Calculated properties

At the r²SCAN level, an In atom (neighbours O at 2.09, 2.11, 2.19, 2.23 and 2.36 Å; nearest metal Ga at 2.90 Å; 2.26 Å from the defect) at an O vacancy (charge +2; the missing O was bonded to 1 In, 1 Ga and 2 Zn; nearest metals In at 2.3 Å, Zn at 2.4 Å, Zn at 2.5 Å, Ga at 2.8 Å and Zn at 3.4 Å) in amorphous InGaZnO4 of low density (5.24 g/cm³) (remark: not checked against measurements; a learned potential made the glass; without the cell's charged background, about 0.2 eV higher per unit of positive charge; with the core hole its sign may differ) shows an initial-state In 1s core-level binding energy shift relative to the In average in the defect-free film of 0.97 eV and an initial-state chemical shift of the In 1s XPS binding energy from the same atom's defect-free value of 0.67 eV.